Calculated properties

compound, case, functional, remark, result
a shorted capacitor of tetragonal (P4mm) BaTiO3 (001) on SrO-ended SrRuO3(001) and under Al(001), "17 cation planes thick, ending in TiO2, cubic perovskite SrRuO3 and fcc Al strained to fit the film, abrupt single-domain model, polarized away from the top interface, planes counted from the interface that the polarization points away from", r2SCAN+rVV10, not checked against measurements; an electrode reconstructed, out-of-plane polar displacement of cations relative to anions in cation layer 7 0.16 Å; out-of-plane polar displacement of cations relative to anions in cation layer 8 0.14 Å; out-of-plane polar displacement of cations relative to anions in cation layer 9 0.16 Å; out-of-plane polar displacement of cations relative to anions in cation layer 10 0.14 Å; out-of-plane polar displacement of cations relative to anions in cation layer 11 0.15 Å; out-of-plane polar displacement of cations relative to anions in cation layer 12 0.14 Å
a shorted capacitor of wurtzite Zn0.67Mg0.33O (0001) between Ni-ended NiAl(001) electrodes, "8 cation planes thick, ordered alloy with zigzag chains of the rarer cation, CsCl-type NiAl strained to fit the film, abrupt single-domain model, planes counted from the interface that the polarization points away from", r2SCAN+rVV10, not checked against measurements, out-of-plane polar displacement of cations relative to anions in cation layer 7 0.61 Å; out-of-plane polar displacement of cations relative to anions in cation layer 8 0.69 Å
(001)-oriented ferroelectric KNbO3 film (P4mm) sandwiched between short-circuited cobalt-terminated CoAl(001) electrodes, "16 cation planes thick, ending in NbO2 below and KO above, CsCl-type CoAl strained to fit the film, abrupt single-domain model, polarized toward the top interface, planes counted from the interface that the polarization points away from", r2SCAN+rVV10, not checked against measurements, out-of-plane polar displacement of cations relative to anions in cation layer 7 0.13 Å; out-of-plane polar displacement of cations relative to anions in cation layer 8 0.08 Å; out-of-plane polar displacement of cations relative to anions in cation layer 9 0.13 Å; out-of-plane polar displacement of cations relative to anions in cation layer 10 0.08 Å; out-of-plane polar displacement of cations relative to anions in cation layer 11 0.13 Å; out-of-plane polar displacement of cations relative to anions in cation layer 12 0.08 Å
shorted capacitor of wurtzite Al0.67Sc0.33N (0001) on Mo(110) and under Ru(0001), "8 cation planes thick, ordered alloy with zigzag chains of the rarer cation, bcc Mo and hcp Ru strained to fit the film, abrupt single-domain model, polarized toward the top interface, planes counted from the interface that the polarization points away from", r2SCAN+rVV10, not checked against measurements, out-of-plane polar displacement of cations relative to anions in cation layer 7 0.53 Å; out-of-plane polar displacement of cations relative to anions in cation layer 8 0.56 Å
(0001)-oriented wurtzite Al0.67Sc0.33N between shorted (110)-oriented molybdenum electrodes, "8 cation planes thick, ordered alloy with zigzag chains of the rarer cation, bcc Mo strained to fit the film, single domain, with 1/3 F added for each outermost cation at its top interface, polarized toward the top interface, planes counted from the interface that the polarization points away from", r2SCAN+rVV10, not checked against measurements, out-of-plane polar displacement of cations relative to anions in cation layer 7 0.50 Å; out-of-plane polar displacement of cations relative to anions in cation layer 8 0.55 Å